Computed values

With r2SCAN on HSE06 geometries, we obtain for Sn on Si's site next to interstitial Co in diamond cubic Si (Fd-3m) (charge +1, spin 1, about C2v symmetry, nucleus: Si with 4 Si at 2.35 to 2.36 Å, 4.48 Å from the atom with the most spin, mean of 2 alike) (remark: the isotropic part lacks core polarization) a ²⁹Si a_iso of -3.94 MHz and an anisotropic ²⁹Si hyperfine constant b (A∥ = a + 2b) of -0.62 MHz. Calculations on a Si atom (bonded to 3 O at 1.65 to 1.71 Å and 1 C at 1.84 Å; bonded to the added C; 3.0 Å into the amorphous SiO2 from the electrode's outer plane) at C on O's site (1.4 Å outside the electrode's outer plane) in a stack of a-SiO2 between two Mo(110) contacts (1.8 extra O/nm²) with LAK ΔSCF on r2SCAN geometries (remark: atoms' shifts narrowly missed their lab check; one small model of the interface; the stack has a lower, rebuilt form; the shift's zero is unsure by a few tenths of an eV; the frozen core made Si's shifts 12% too large in test molecules) yield a Si 2p binding energy shift with respect to the average in defect-free amorphous SiO2 at 3–5.5 Å from the metal of -1.74 eV. Calculations on W on Ga's site in wurtzite GaN (P63mc) (charge +1, 2 unpaired electrons, no free-carrier scattering, 1e20 defects/cm³, averaged over directions) with HSE06 (partly with r2SCAN force constants) + T-matrix and Boltzmann transport (remark: the same calculation in r2SCAN missed its lab check on dopants that give free carriers; the defect's scattering is probably a little low; leaves out scattering by the defect's spin or reorientation; from a small supercell, whose images affect the defect strongly) yield a thermal conductivity (lattice part, 200 K) of 131 W m-1 K-1, a thermal conductivity (lattice part, 400 K) of 78.3 W m-1 K-1 and a thermal conductivity (lattice part, 600 K) of 58.0 W m-1 K-1. Calculations on V_O with 2 added H near the a-La2O3/a-SiO2 interface (1.6 Å into the amorphous SiO2 from interface 1) with HISS (remark: one site in one model; the defect moves or rebonds away from this site; the passivant doesn't stay bonded at the defect; an unsure charge correction; its depth differs with its charge; not checked against measurements) yield a reaction energy for defect passivation using H2 molecules as source or sink of atoms, Fermi level at the middle of the amorphous La2O3 band gap (exothermic negative) of -2.46 eV. Calculations on an isolated slab with 6 metal-atom layers built from bulk ferroelectric Pca21 Hf0.5Zr0.5O2 in the (001) orientation (polar axis c, Hf and Zr in alternate planes, 1×2 cell, with 2 × (OH⁻ added on the positive face and H⁺ added on the negative face) per 53 Å² cell) with PBEsol on r2SCAN+rVV10 geometries (remark: not checked against measurements; rough, as the bare film leaves this phase) yield a total-energy change per pair of compensating surface charges, relative to the bare film, with H2O consumed (negative if favored) of -0.961 eV. With r2SCAN-D4/SMD//B3LYP-D4, we obtain for the aqueous cleavage of the Si-N bond of Si(NHSiH3)2(NH2)-NHSiH3 (a cluster model of silicon nitride) by HF2⁻ with NH4⁺ (3 further explicit waters, etchant at 1 mol/L, its parts already together, associative path) (remark: this method missed its lab check) a ΔG of the reactant complex vs. separated reactants (25 °C) of -5.7 kJ mol⁻¹, a relative Gibbs energy of TS1 (Si-F formation, 25 °C, separated reactants taken as zero) of 22.6 kJ mol⁻¹, a Gibbs free energy at 25 °C of adduct intermediate Int1 referenced to the infinitely separated reactants of -41.6 kJ mol⁻¹, a ΔG of TS2 vs. separated reactants (H transfer, 25 °C) of -11.5 kJ mol⁻¹, a ΔG(IM2) relative to isolated reactants (adduct, T = 25 °C) of -6.6 kJ mol⁻¹ and a free energy of the H-transfer transition state TS3 relative to the isolated reactants at 25 °C of -2.6 kJ mol⁻¹. Calculations on an In atom (bonded to 5 O; 3.72 Å from the defect) at interstitial H (charge -1; as a hydroxyl; nearest metals Zn at 2.2 Å, In at 2.3 Å, In at 2.6 Å, In at 2.8 Å and In at 3.4 Å) in amorphous oxide of In and Zn in the atomic ratio 5:1 with HSE06 on r2SCAN geometries (remark: such values missed their lab check, which had only other elements; a learned potential made the glass; it may ionize in a larger cell; metals trap two of the electrons, and in HSE06 such forms are almost never as stable as charge +1) yield a C_Q (e²qQ/h) of ¹¹⁵In of 277 MHz. Calculations on the recoil ejection of Mo from the surface of initially bare Mo(110), then modified (added S: 4.8 per nm²) (kick along the outward normal to the Mo atom, which has 10 Mo-Mo and 1 Mo-S bonds to the surface and lies 1.83 Å below the highest atom, 0.84 nm² cell at 0 K, one trajectory after a recoil of 7.765 eV) with r2SCAN molecular dynamics yield a PE gain (t = 129.74 fs) of 6.04 eV, a PE gain (t = 163.71 fs) of 6.41 eV, a PE gain (t = 206.18 fs) of 6.88 eV, a PE gain (t = 261.39 fs) of 6.99 eV and a PE gain (t = 329.33 fs) of 7.01 eV. Calculations on the reaction SbH3(g) → SbH2* + H* (dissociative adsorption) at the two atoms of one dimer (bare Ge and bare Ge) on otherwise Cl-terminated Ge(001)-(2×1) (2.56 nm² cell) with transition-state theory on HSE06-D3(BJ)//r2SCAN+rVV10 (remark: r2SCAN+rVV10 missed its lab check on barriers) yield a log10[k(300 °C)/s⁻¹], starting from the adsorbed state of 6.3, a log10[k(400 °C)/s⁻¹], starting from the adsorbed state of 7.3 and a log10[k(500 °C)/s⁻¹], starting from the adsorbed state of 8.0. Calculations on germanium-site gold (Au_Ge) in argutite (germania) (net spin 1 μB at charge 0 and 2 μB at charge -1) with DD-r2SCAN yield a generalized coordinate change ΔQ, charge states 0/-1 of 1.28 amu^½ Å and a largest single-atom relaxation between charge states 0 and -1 of 0.11 angstrom. With RPBE, we obtain for a single platinum adatom at a close-packed step of Rh(100) (remark: the same calculation in r2SCAN+rVV10 missed its lab check on barriers) an Ed on the upper terrace (hop mechanism) of 0.920 eV, a hop barrier for an adatom attached at the step's foot, moving along the step of 0.591 eV, a step-down diffusion barrier via the hopping mechanism, relative to the upper-edge site of 1.042 eV, an additional step-edge barrier for hopping down, taken as descent saddle energy minus terrace saddle energy of 0.140 eV, a step-descent barrier by exchange, from the upper step edge of 1.137 eV and an Ehrlich–Schwöbel barrier via atomic exchange (saddle-point energy at the step minus that on the terrace) of 0.235 eV. With r2SCAN+rVV10, we obtain for the reaction O-AlEt2* + H2O → O-AlEt(OH)* + C2H6 (co-reactant's ligand exchange; following O-H* + AlEt3 → O-AlEt2* + C2H6; the grafted Al is bonded to two O of the surface) on hydroxylated m-ZrO2(-111) surface with 4.5 nm⁻² of bridging OH (1.33 nm² cell) a saddle-point distance R(H···C) of the bond formed in the reaction of 1.46 angstrom, a saddle-point distance R(Al···O) of the bond formed in the reaction of 1.94 angstrom, a TS bond length of the scissile O-H bond of 1.18 angstrom, a TS bond length of the scissile Al-C bond of 2.24 angstrom and a saddle-point imaginary-mode frequency (lower bound) of 975 cm-1. With r2SCAN on HSE06 geometries, we obtain for Be on C's site next to Sn on C's site in C (Fd-3m) (charge -1, spin 1/2, about C3v symmetry, nucleus: C with 3 C at 1.52 Å, 1 Be at 1.62 Å and 1 Sn at 2.46 Å, 1.62 Å from the atom with the most spin, mean of 3 alike) (remark: in a test radical the isotropic part was over 25% off the all-electron value) a ¹³C Fermi contact term a of 6.46 MHz and a b(¹³C) (where A∥ = a + 2b) of 7.16 MHz. With ωB97M-V/SMD//B3LYP-D4, we obtain for the first transition state in the aqueous cleavage of the Ge-Ge bond of GeH2(GeH3)-GeH3 (a cluster model of germanium) by OH⁻ (4 further explicit waters, etchant at 1 mol/L, direct path with no adduct; at this point: Ge-O forms and Ge-Ge breaks) a Ge-Ge Wiberg bond order (bond to the leaving group) of 0.79, an intrinsic atomic orbital partial charge on the central germanium atom of 0.34 e, a q_IAO(leaving Ge) of 0.06 e and a WBI of the forming Ge–O bond of 0.25. With r2SCAN, we obtain for an O atom (neighbours Ga at 1.92 Å (which has 6 O), Ga at 2.04 Å (5 O), In at 2.12 Å (6 O), In at 2.28 Å (6 O)) in amorphous mixed oxide of indium, gallium and zinc in the atomic proportions 1:4:1 (defect-free, quenched sample 8) (remark: not checked against measurements; a learned potential made the glass) an initial-state O 1s core-level binding energy shift relative to the O average in the defect-free film of -0.15 eV. With r2SCAN+rVV10, we obtain for initially bare Pd(111), after adsorbing 15.3 O per nm² (0.79 nm² cell) (remark: a rebuilt layer, which a real surface needn't reach; its electronic state is in doubt; r2SCAN+rVV10's magnetism here may be an artefact; this method missed its lab check on level shifts) a work function (WF) of 6.57 eV and a work-function difference, modified minus unmodified surface of 1.31 eV. Calculations on RhH(PF3)3 + NH3 → RhH2(NH2)(PF3)3 (gas phase, oxidative addition) with ωB97M-V//ωB97X-D3(BJ) (remark: this method missed its lab check on activation energies; the saddle lies below the product) yield an activation enthalpy at 298 K relative to the separated reactants on the singlet surface of 127.2 kJ mol⁻¹. With ωB97M-V/SMD//B3LYP-D4, we obtain for the aqueous reaction Si(OH)3-OH + HF (Si-O bond cleavage) (4 further explicit waters, etchant at 1 mol/L, associative path) (remark: this method missed its lab check; the change with temperature is unreliable) a Δ‡G at 80 °C (greatest increase from the reactants or any preceding local minimum) of 72.1 kJ mol⁻¹ and a log10(k_Eyring/s⁻¹) per bond at 80 °C with 1 mol/L etchant of 2.2. With HSE06, we obtain for Sn on Si's site next to interstitial F in alpha-quartz SiO2 (P3221) (in its lowest form at each charge) (remark: the supercell may bias an open shell's anisotropy; not checked against measurements) a hydrostatic strain-induced shift in formation energy for charge state q = 0 at ΔV/V = -1.5% of 99 meV, a hydrostatic strain-induced shift in formation energy for charge state q = 0 at ΔV/V = +1.5% of -98 meV, a change in defect formation energy at -2% biaxial strain in the (001) plane for charge state 0 of 316 meV and a formation enthalpy change of the defect in charge state 0 with uniaxial loading along [100] to -1% strain, preferred orientation of 48 meV. With transition-state theory on rev-vdW-DF2 with r2SCAN+rVV10's prefactor, we obtain for one P adatom on the clean monoclinic HfO2(-111) surface (remark: the same calculation in r2SCAN+rVV10 missed its lab check on barriers) an adatom hop rate per path along the second-easiest diffusion direction at 25 °C of 4e-09 s⁻¹, an adatom hop rate per path along the second-easiest diffusion direction at 100 °C of 6.6e-05 s⁻¹, an adatom hop rate per path along the second-easiest diffusion direction at 250 °C of 4.3 s⁻¹ and an adatom hop rate per path along the second-easiest diffusion direction at 400 °C of 2000 s⁻¹. Calculations on an O atom (of a hydroxyl; neighbours Ga at 1.87 Å (which has 4 O), In at 2.18 Å (6 O); H at 1.028 Å; 1.03 Å from the defect) at interstitial H (charge +1; as a hydroxyl; nearest metals Ga at 2.3 Å, Zn at 2.5 Å, Ga at 2.7 Å, In at 2.7 Å and Ga at 3.0 Å) in amorphous mixed oxide of indium, gallium and zinc in the atomic proportions 3:2:1 (1 eV broadening, energy scale calibrated to ZnO's measured peak) with r2SCAN with a full core hole (remark: not checked against measurements; a learned potential made the glass) yield a peak absorption cross section at the oxygen K edge (1st peak out of 2) of 0.82 Mb and an O K-edge XAS peak cross-section (peak 2 of 2) of 1.58 Mb. With harmonic transition-state theory on rev-vdW-DF2, we obtain for the reaction Ru(EtCp)(dmpd)* → Ru(dmpd)* + (EtCp)* on Ru(10-15) precovered with 5.9 CO per nm² (1.69 nm² cell, dmpd: 2,4-dimethylpentadienyl) (remark: this method missed its lab check on clean surfaces' barriers; no saddle was found on the path; may be too fast, as any rise to the separated fragments isn't counted) a 200 °C forward rate constant, log10(k/s⁻¹) of 11.2, a 300 °C forward rate constant, log10(k/s⁻¹) of 11.8 and a 400 °C forward rate constant, log10(k/s⁻¹) of 12.3. Calculations on the aqueous equilibrium [Ta(C4H3O6)(OH)3]⁻ + H2O ⇌ [Ta(C4H3O6)(OH)4]²⁻ + H⁺ (ligand, in any protonation state: L-tartrate) with ωB97M-V/SMD//B3LYP-D4 with no outer waters and a literature proton hydration energy (remark: this method missed its lab check; the method's mean absolute error on like measurements is 4.1 log units) yield an acid dissociation constant (pKa) at 25 °C of 8.1 and a ΔG°_rxn(25 °C) of 46.4 kJ mol⁻¹. With r2SCAN+rVV10, we obtain for the band of the symmetric Si-C stretch of CH3 bonded to Si (mixed with the Al-N stretch of NH bonded to Al and Si; Si-N stretch of NH bonded to Al and Si; the lower in wavenumber of 2 such; one mode per cell) at the reacting site after the step N-H* + SiMe3(NMe2) → N-SiMe3* + HNMe2 on AlN(10-10) fully covered with Al–NH2 and N–H groups (one adsorbate per top-layer Al or N) (0.9 nm² cell) (remark: not checked against measurements; the product may have lower forms; less sure, as it couples to atoms that were held) an infrared intensity I⊥ (per cell, field perpendicular to the surface plane) of 3.7 km/mol. With LAK, we obtain for Ca2Pt2Cd (#71) (remark: not checked against measurements) a G/A (ballistic) across (111) of 0.552 ×10¹⁵ S/m² and a ballistic conductance per area, mean over all planes of 0.510 ×10¹⁵ S/m². Calculations on gaseous ZrCl4(OMe2) (name: tetrachloro(dimethyl ether)zirconium) with G0W0@ωB97X-D3(BJ)//ωB97X-D3(BJ) (remark: not checked against measurements) yield a binding energy of occupied level 13 counted down from the HOMO, degenerate levels counted once of 15.4 eV, a binding energy of occupied level 14 counted down from the HOMO, degenerate levels counted once of 17.6 eV, a binding energy of occupied level 15 counted down from the HOMO, degenerate levels counted once of 17.8 eV, a binding energy of occupied level 16 counted down from the HOMO, degenerate levels counted once of 22.7 eV, a binding energy of occupied level 17 counted down from the HOMO, degenerate levels counted once of 24.1 eV and a binding energy of occupied level 18 counted down from the HOMO, degenerate levels counted once of 24.5 eV. With DD-PBE0 on HSE06 geometries, we obtain for the lanthanum–chlorine complex (La_Al–Cl_O) in corundum (aluminum oxide) (charge 0, spin 1/2, about C1 symmetry, nucleus: O with 3 Al at 1.82 to 1.86 Å and 1 La at 2.17 Å, 2.17 Å from the atom with the most spin) (remark: this charge is never the stable one) an a_iso(¹⁷O) of -78.7 MHz, an anisotropic ¹⁷O hyperfine coupling constant b (A∥ = a + 2b) of -6.52 MHz, a ¹⁷O CQ of 3.52 MHz and a site spin magnetisation (Voronoi-cell integration) of 0.074 electrons. With r2SCAN+rVV10 with HSE06 band edges + a polaron self-interaction correction, we obtain for P on Te's site in Mg3CdTe4 (P-43m) (an ordered alloy) (remark: a charge may not be stable; such peaks were too low in GaN; this method missed its lab check on levels) a peak emission energy Eem for electron capture at charge 0 (if radiative) of 1.63 eV. Calculations on the gas-phase ion-pair formation e⁻ + Pd(OH)(hfac) → Pd(hfac)⁺ + OH⁻ + e⁻ (hfac: hexafluoroacetylacetonato) with ωB97M-V//ωB97X-D3(BJ) (remark: not checked against measurements) yield a thermochemical threshold Eth(0 K) of 9.43 eV. Calculations on amorphous Ru46W28N26 with one Ru atom replaced by Mg (mean over sites) with RPBE on r2SCAN geometries (remark: not checked against measurements; a learned potential made the glass; the glass settled further at some sites; only 2 sites gave a value) yield an E_sub with μ_Mg and μ_Ru set to the bulk elements of -0.16 eV. Calculations on Au on V's site in V2AlC (P63/mmc) with optB86b-vdW on r2SCAN geometries (remark: not checked against measurements) yield a solution energy of Au relative to bulk Au and bulk V of 3.16 eV. Calculations on a Sn atom (in C6H18N3Sn; bonded to 3 N, and to 2 O of the surface) of the adsorbed product of the step Sn(NMe2)4 → Sn(NMe2)3* + NMe2* on bare wurtzite ZnO(10-10) (coverage 0.75 per nm²) with r2SCAN ΔSCF on r2SCAN+rVV10 geometries (remark: not checked against measurements; the product may have lower forms) yield a core-level Sn 3d5/2 binding-energy shift relative to Sn bonded to 4 N in gaseous Sn(NMe2)4 of 0.63 eV, an initial-state part of the Sn 3d5/2 shift (relative to Sn bonded to 4 N in gaseous Sn(NMe2)4) of 1.79 eV and a final-state (screening) part of the Sn 3d5/2 shift (relative to Sn bonded to 4 N in gaseous Sn(NMe2)4) of -1.16 eV.